Co-site Al at the commensurate CoAl(110)/3C-SiC(111) heterointerface, Si-terminated on the SiC side (substituting for Co 1.2 Å from the interface plane, one antisite atom per 0.90 nm², matched at 8:11 surface cells, rotated by 12.4°, SiC strained by 3.1% and -3.3%) was studied in r2SCAN meta-GGA (remark: not checked against measurements; an idealized interface, with no sites tried inside the SiC; the host has moments that may be an artifact; may not be fully relaxed; the interface was relaxed in a higher electronic state), where its segregation energy relative to a substitutional site in bulk CoAl (negative = favorable segregation) equals -0.63 eV.